DD-RSH-CAM gives a zirconium-for-scandium substitution (ZrSc) in cubic scandium oxide (Ia-3) (substitutional site 8a, coordination number 6 with O ligands, mean bond length at the site 2.12 Å) (remark: this method missed its lab check on levels) an emission width at 300 K (hole capture at charge 0) of 0.71 eV. r2SCAN+rVV10 predicts that a neutral C atom on Si's site in clean Si(001)-2×1, strained by −1.5% in its plane (2.29 nm² surface cell) (remark: its k-points omit Γ, so the gap may be too wide) has a highest occupied level of the slab (with C in the sixth atomic layer, relative to vacuum) of -5.32 eV, a lowest unoccupied level of the slab (with C in the sixth atomic layer, relative to vacuum) of -4.68 eV, a highest occupied level of the slab (with C in the ninth atomic layer, relative to vacuum) of -5.33 eV and a lowest unoccupied level of the slab (with C in the ninth atomic layer, relative to vacuum) of -4.69 eV. PBE0-D3(BJ)/SMD//B3LYP-D4 gives the aqueous cleavage of the Sn-O bond of Sn(OH)3-OGa(OH)2(H2O) (a cluster model of an oxide of In, Ga, Zn or Sn, such as IGZO or ITO) by HCl (3 further explicit waters, etchant at 1 mol/L, its parts already together, a path on which the metal first binds the new group) (remark: this method missed its lab check; includes the metal's uptake of water; the metal may hold too few waters; forms with a further bridge, which can be much lower, were left out) a Gibbs energy of the reactant complex relative to the separated reactants (25 °C) of -77.9 kJ/mol, a Gibbs energy of the first transition state relative to the separated reactants (Sn-Cl forms, 25 °C) of -40.3 kJ/mol, a Gibbs energy of the first intermediate relative to the separated reactants (with the bond whole and a new group other than water on the metal, 25 °C) of -68.8 kJ/mol, a Gibbs energy of the second transition state relative to the separated reactants (2 H transfers, 25 °C) of -65.0 kJ/mol, a Gibbs energy of the second intermediate relative to the separated reactants (with the bond whole and a new group other than water on the metal, 25 °C) of -97.6 kJ/mol and a Gibbs energy of the third transition state relative to the separated reactants (Sn-O breaks, 25 °C) of -54.1 kJ/mol. r2SCAN+rVV10 predicts that (dimethylamino)silane on clean Pt(111) (coverage 0.94 per nm², reacted: split into SiC2H6N (on Pt) and 3 × H (on Pt), 3 Si-H bonds opened) has a nonlocal dispersion term of the adsorption energy of -0.47 eV. DFT-r2SCAN predicts that W3NiB3 (Cmcm) (r2SCAN structure, axes a < b < c) has a product ρλ of resistivity and mean free path (constant mean free path, along a) of 16.0 ×10⁻¹⁶ Ω m², a product ρλ of resistivity and mean free path (constant mean free path, along b) of 13.0 ×10⁻¹⁶ Ω m², a product ρλ of resistivity and mean free path (constant mean free path, along c) of 15.1 ×10⁻¹⁶ Ω m² and a product ρλ of resistivity and mean free path (constant mean free path, from the conductivity's mean over directions) of 14.6 ×10⁻¹⁶ Ω m². ωB97M-V//ωB97X-D3(BJ) predicts that the gas-phase dissociative ionization e⁻ + ZrCl2(NEtMe) → ZrCl(NEtMe)⁺ (rearranged) + Cl + 2 e⁻ (remark: not checked against measurements) has a thermochemical threshold energy at 0 K of 11.25 eV. ωB97M-V/SMD//B3LYP-D4 gives the first transition state in the aqueous cleavage of the Si-O bond of Si(OH)2-O in the ring Si(OH)2O(Si(OH)2O)2 (a cluster model of strained SiO2) by F⁻ (3 further explicit waters, etchant at 1 mol/L, associative path; at this point: Si-F forms) a Si-O Wiberg bond order (bond to the leaving group) of 0.67, an intrinsic atomic orbital charge on the central Si of 1.91 e, an intrinsic atomic orbital charge on the leaving O of -1.03 e and a Si-F Wiberg bond order (forming bond) of 0.25. HSE06 on r2SCAN+rVV10 geometries predicts that monolayer GeS in the SnS structure (under -1% biaxial strain, homogeneous polarization switching with fixed lattice constants) (remark: not checked against measurements; not at this method's own saddle) has a switching barrier of 545.70 meV per 4-atom cell. HSE06-D3//r2SCAN+rVV10 gives ZrCl4 adsorbed on Si(100)-(2×1) with one OH and one H per dimer, all OH on the same side of the row (0.85 intact molecules per nm²) (remark: not checked against measurements) an adsorption energy (negative if bound) of -1.38 eV. PBE0-D3(BJ)//ωB97X-D3(BJ) gives the BH(CF3)⁻ + H dissociation channel of electron attachment to an isolated BH2(CF3) molecule (remark: not checked against measurements; a ground state's spin is unsure) a thermochemical threshold energy at 0 K of 3.09 eV. DFT-HSE06 gives purple gold (AuAl2) (r2SCAN-relaxed structure) a ballistic conductance per area (across the (001) plane) of 0.737 ×10¹⁵ S/m², a ballistic conductance per area (across the (110) plane) of 0.717 ×10¹⁵ S/m² and a ballistic conductance per area (across the (111) plane) of 0.760 ×10¹⁵ S/m². optB88-vdW//rev-vdW-DF2 gives *Ti(NH)I → *Ti(NH) + *I on the N/Ti-terminated TiN(100) facet (remark: this method puts whole depositions too far uphill) a reaction energy (each species adsorbed separately) of 1.27 eV.